Calculated properties

Task: estimate the RPBE result for the Σ67(972)[-111] symmetric tilt boundary in an fcc Cu bicrystal (remark: the same calculation in r2SCAN missed its lab check).
Answer: excess energy of the grain boundary per unit area 0.733 J/m²

Q: What does r2SCAN ΔSCF on r2SCAN+rVV10 geometries give for a Cl atom (in Cl3MoO; bonded to Mo, and to 3 W of the surface) of the adsorbed product of the step MoOCl4 → MoOCl3* + Cl* on uncovered (110) face of tungsten (coverage 0.88 × 10¹⁴ cm⁻²) (remark: its lab check passed, but had no case like this; not fully relaxed in its magnetic state; the product may have lower forms)?
A: The Cl 2p3/2 core-electron binding energy (CEBE) from EF on a scale anchored to one measured line is 199.62 eV.

Q: What does CCSD(T)//PBE0-D3(BJ) give for the gas-phase reaction GaH2(OiPr) → GaH + iPrOH (remark: not checked against measurements)?
A: The enthalpy of activation at 298 K (one step) is 233.6 kJ mol⁻¹.

Task: estimate the HSE06 on r2SCAN geometries result for an O atom (neighbours Ga at 1.91 Å (which has 4 O), Zn at 1.95 Å (4 O), In at 2.15 Å (5 O), In at 2.49 Å (5 O); H at 2.24 Å; 2.24 Å from the defect) at interstitial H (charge 0; as H on metal; nearest metals In at 2.3 Å, In at 2.5 Å, In at 2.6 Å, Ga at 2.7 Å and In at 2.8 Å) in reduced-density amorphous InGaZnO4 (ρ = 4.75 g cm⁻³) (remark: a learned potential made the glass; the structure isn't a minimum in HSE06; this form is never the stable one in HSE06).
Answer: site-projected s spin magnetisation (PAW sphere) 0.003 electrons and p-projected spin density integrated over the atomic PAW sphere 0.066 electrons

Task: estimate the rev-vdW-DF2 with HSE06 band edges result for phosphorus on the niobium site (P_Nb) in zeta-Nb2O5 (chemical potentials referenced to the elemental phases) (remark: not checked against measurements).
Answer: formation energy (EF = Eg/2) 4.13 eV and q minimizing the formation energy E_f(q) at EF = Eg/2 above the VBM 0.00 e

Task: estimate the hybrid DFT (HSE06) result for an unsaturated bond on Si coordinated by two Si atoms and one O atom close to where the HfO2/SiO2 film meets the Si(001) surface (model 2) (distance from interface 4 0.6 Å, within Si, underside (001) face adjoining SiO2) (remark: one site in one model; this method failed its lab check).
Answer: ε_vert(-1→0) − EV(Si) 0.62 eV, lattice relaxation energy following the vertical -1 → 0 transition 0.51 eV and offset ΔQ of the potential energy minima in the configuration coordinate diagram, 0/-1 2.9 amu^½ Å

Task: estimate the hybrid DFT (HSE06) result for the magnesium-vacancy pair (Mg_Zn–V_Zn) in wurtzite ZnO (P63mc) (charge -1, spin 1/2, about Cs symmetry, nucleus: Zn with 4 O at 1.92 to 2.01 Å, 2.01 Å from the atom with the most spin).
Answer: ⁶⁷Zn quadrupolar coupling constant CQ 16.8 MHz, η_EFG 0.24, local spin population from Voronoi analysis 0.007 electrons, l = 0 projected spin population in the atom's PAW sphere -0.004 electrons, p-projected spin magnetization within the atom's PAW sphere -0.007 electrons and atomic d spin population ρd (PAW sphere) 0.019 electrons

Task: estimate the LAK on r2SCAN geometries result for a Ga atom (bonded to 4 O and 1 H; to 5 O without the defect; 1.75 Å from the defect) at an O vacancy holding one H (charge +1; as H on metal; the missing O was bonded to 3 Ga; nearest metals Ga at 1.8 Å, Ga at 1.8 Å, Ga at 2.2 Å, Ga at 3.5 Å and Ga at 3.9 Å) in amorphous indium gallium oxide with an atomic In:Ga ratio of 1:5 (remark: such values missed their lab check; a learned potential made the glass).
Answer: ⁷¹Ga QCC (C_Q) -23.5 MHz

Q: What does a collision-limit estimate on CCSD(T)//PBE0-D3(BJ) give for the gas-phase reaction Ge(iBu)Cl3 → GeCl3 + iBu (remark: not checked against measurements)?
A: The upper-limit estimate of log10(k∞ / s⁻¹) at T = 200 °C is -16.6, the upper-limit estimate of log10(k∞ / s⁻¹) at T = 300 °C is -10.2 and the upper-limit estimate of log10(k∞ / s⁻¹) at T = 400 °C is -5.6.

Task: estimate the HISS result for •Si≡(Ge,O,Si) dangling bond near the interface of the HfO2/SiO2/Si0.75Ge0.25(001) stack with the Si0.75Ge0.25 strained to Si (0.6 Å into the Si0.75Ge0.25 from interface 1, the upper (001) face of Si0.75Ge0.25 against SiO2, total charge 0, reaction: Si-H → bare Si + H on a nearby anion) (remark: one path at one site in one model; the products have a lower arrangement; the same calculation in HSE06 missed its lab check).
Answer: reverse activation energy 0.10 eV and energy difference between final and initial states, E_f − Ei 3.45 eV

Q: What does harmonic transition-state theory on r2SCAN+rVV10//rev-vdW-DF2 give for dissociation of adsorbed Ni(CH2CHCH) into Ni* and CH2CHCH* on Ni/Si-terminated NiSi(111) (remark: the same calculation in rev-vdW-DF2 missed its lab check on barriers; the saddle has no imaginary mode on a rigid slab)?
A: The log10 k_fwd (s⁻¹) at 200 °C is 6.4, the log10 k_fwd (s⁻¹) at 300 °C is 7.5, the log10 k_fwd (s⁻¹) at 400 °C is 8.3 and the log10 of the reverse rate constant in s⁻¹ at 300 °C, per site at unit coverages is 6.6.

Task: estimate the transition-state theory on HSE06-D3(BJ)//r2SCAN+rVV10 result for the reaction SiH4(g) → SiH3* + H* (dissociative adsorption) at the two atoms of one dimer (bare Si and bare Si) on uncovered Si0.75Ge0.25(001) growth surface with 2×1 surface symmetry (2.41 nm² supercell) (remark: r2SCAN+rVV10 missed its lab check on barriers; one random arrangement of the alloy).
Answer: log10 k_ads→TS (k in s⁻¹) at 800 °C 10.6 and log10 k_ads→TS (k in s⁻¹) at 1000 °C 10.8